[transition-state theory on rev-vdW-DF2//r²SCAN+rVV10] amorphous SiO2 with 4.1 OH per nm², reaction O-H* + Hf(MeCp)2Me(OMe) → O-Hf(MeCp)2(OMe)* + CH4 (Hf(MeCp)2Me(OMe) = methoxo(methyl)bis(methylcyclopentadienyl)hafnium) at a full inhibitor layer of (dimethylamino)trimethylsilane (bound by SiMe3(NMe2) + H* → SiC3H9* + C2H7N; 2.8 per nm²), less one molecule per cell,, 1.45 nm² cell, gas at 10 Pa (remark: not checked against measurements; one patch of a glass that a learned potential made; the slab has a lower form; with estimated vibrations): log10 of the net rate per site in s⁻¹ at 150 °C, for this reaction in the absence of competing ones = -10.4, log10 of the net rate per site in s⁻¹ at 250 °C, for this reaction in the absence of competing ones = -9.2, log10 of the net rate per site in s⁻¹ at 350 °C, for this reaction in the absence of competing ones = -8.3
[transition-state theory on HSE06-D3(BJ)//r²SCAN+rVV10] AlN(0001) with its topmost Al atoms 75% NH2-capped and 25% NH3-capped, following MoO2Cl2 chemisorption via N-H* + MoO2Cl2 → N-MoO2Cl* + HCl, reaction MoO2Cl* + H2 → MoHO2* + HCl, cell footprint 1.00 nm², gas pressure set to 10 Pa (remark: not checked against measurements; the adsorbed by-product has given its proton to another atom; the polar slab has an unscreened field; the precursor's own reaction is doubtful; the reference surface relaxed to a lower form): log10 of the net rate per site in s⁻¹ at 150 °C, for this reaction in the absence of competing ones = -15.2, log10 of the net rate per site in s⁻¹ at 250 °C, for this reaction in the absence of competing ones = -11.9, log10 of the net rate per site in s⁻¹ at 350 °C, for this reaction in the absence of competing ones = -9.7, log10 of the net rate per site in s⁻¹ at 450 °C, for this reaction in the absence of competing ones = -8.1
[transition-state theory on r²SCAN+rVV10] amorphous Al2O3 with 7.2 OH per nm², reaction PCl3 → PCl2(HO)* + Cl* (in which its P-Cl bond parts, with what it took from the surface in brackets), 1.11 nm² cell, gas at 10 Pa (remark: this method missed its lab check on sticking probabilities; a product has no bond to the surface, and might desorb; includes a surface proton's move; no saddle was found; one patch of a glass that a learned potential made; the product can fall back, so it assumes a further step that takes 1 s; the slab has a lower form): log10 of the net rate per site in s⁻¹ at 150 °C, for this reaction in the absence of competing ones = 2.1, log10 of the net rate per site in s⁻¹ at 250 °C, for this reaction in the absence of competing ones = -0.7, log10 of the net rate per site in s⁻¹ at 350 °C, for this reaction in the absence of competing ones = -2.6, log10 of the net rate per site in s⁻¹ at 450 °C, for this reaction in the absence of competing ones = -4.0
[transition-state theory on optB88-vdW//r²SCAN+rVV10] amorphous WO3 with 4.1 OH per nm² (a model of tungsten's native oxide), reaction O-H* + MoCl5 → O-MoCl4* + HCl, 1.46 nm² cell, gas at 10 Pa (remark: r2SCAN+rVV10 missed its lab check on sticking probabilities; a lower path may exist; one patch of a glass that a learned potential made): log10 of the net rate per site in s⁻¹ at 150 °C, for this reaction in the absence of competing ones = 0.4, log10 of the net rate per site in s⁻¹ at 250 °C, for this reaction in the absence of competing ones = 2.2, log10 of the net rate per site in s⁻¹ at 350 °C, for this reaction in the absence of competing ones = 2.0, log10 of the net rate per site in s⁻¹ at 450 °C, for this reaction in the absence of competing ones = 1.8
[transition-state theory on HSE06-D3(BJ)//r²SCAN+rVV10] amorphous TiO2 surface with an OH density of 4.1 nm⁻², reaction Ru(tmm)(CO)3 → Ru(tmm)(CO)2* + CO (Ru(tmm)(CO)3 = tricarbonyl(trimethylenemethane)ruthenium) at a full inhibitor layer of butylphosphonic acid (bound by BuPO3H2 + OH* → PC4H10O3* + H2O; 3.4 per nm²), less one molecule per cell,, cell footprint 1.46 nm², gas pressure set to 10 Pa (remark: not checked against measurements; a lower path may exist; no saddle was found; one patch of a glass that a learned potential made; the products lie above the transition state; the reference layer relaxed to a lower form; with estimated vibrations): log10 of the net rate per site in s⁻¹ at 150 °C, for this reaction in the absence of competing ones = -24.8, log10 of the net rate per site in s⁻¹ at 250 °C, for this reaction in the absence of competing ones = -20.1, log10 of the net rate per site in s⁻¹ at 350 °C, for this reaction in the absence of competing ones = -17.0
[transition-state theory on rev-vdW-DF2//r²SCAN+rVV10] clean Ru(0001) surface, reaction HfCl4 → HfCl3* + Cl* at a full inhibitor layer of trimethoxy(propyl)silane (bound by Si(nPr)(OMe)3 → SiC6H15O3* + ½ H2; 1.9 per nm²), less one molecule per cell,, cell footprint 1.57 nm², gas pressure set to 10 Pa (remark: not checked against measurements; the product can fall back, so it assumes a further step that takes 1 s; with estimated vibrations): log10 of the net rate per site in s⁻¹ at 150 °C, for this reaction in the absence of competing ones = -2.8, log10 of the net rate per site in s⁻¹ at 250 °C, for this reaction in the absence of competing ones = -2.2, log10 of the net rate per site in s⁻¹ at 350 °C, for this reaction in the absence of competing ones = -1.7
[transition-state theory on optB88-vdW//r²SCAN+rVV10] Cu native-oxide surrogate, Cu2O(100) with 5.6 bridging OH per square nanometer, reaction Ru(C6H6)(chd) → C12H13Ru* + H* (by C-H scission, and then H2O leaves to the gas, taking the surface's OH with it; Ru(C6H6)(chd) = (benzene)(1,3-cyclohexadiene)ruthenium), cell footprint 1.43 nm², gas pressure set to 10 Pa (remark: r2SCAN+rVV10 missed its lab check on sticking probabilities; a lower path may exist; an upper limit): log10 of the net rate per site in s⁻¹ at 150 °C, for this reaction in the absence of competing ones = -6.9, log10 of the net rate per site in s⁻¹ at 250 °C, for this reaction in the absence of competing ones = -5.7, log10 of the net rate per site in s⁻¹ at 350 °C, for this reaction in the absence of competing ones = -4.8, log10 of the net rate per site in s⁻¹ at 450 °C, for this reaction in the absence of competing ones = -4.2
[transition-state theory on rev-vdW-DF2//r²SCAN+rVV10] clean Cu(111) surface, reaction [C6H4N3]* + HfCp(NMe2)3 → NMe2* + [C6H4N3]Hf(C5H5)(NMe2)2* (HfCp(NMe2)3 = (cyclopentadienyl)tris(dimethylamido)hafnium) at a full inhibitor layer of benzotriazole (bound by benzotriazole → C6H4N3* + ½ H2; 4.7 per nm²), less one molecule per cell,, cell footprint 1.48 nm², gas pressure set to 10 Pa (remark: not checked against measurements; a higher saddle may lie on the way; a surface atom is drawn up, over an unknown barrier; from a constrained structure, not a true saddle; with estimated vibrations): log10 of the net rate per site in s⁻¹ at 150 °C, for this reaction in the absence of competing ones = -23.6, log10 of the net rate per site in s⁻¹ at 250 °C, for this reaction in the absence of competing ones = -19.6, log10 of the net rate per site in s⁻¹ at 350 °C, for this reaction in the absence of competing ones = -17.2